Zr3ZnC2 [P63/mmc]; r²SCAN; average QTAIM atomic volume of Zr 13.5 Å³; average QTAIM atomic volume of Zn 25.0 Å³; average QTAIM atomic volume of C 14.7 Å³
Mn2HfS4 [P4122]; r²SCAN; average QTAIM atomic volume of Mn 12.8 Å³; average QTAIM atomic volume of Hf 12.2 Å³; average QTAIM atomic volume of S 26.9 Å³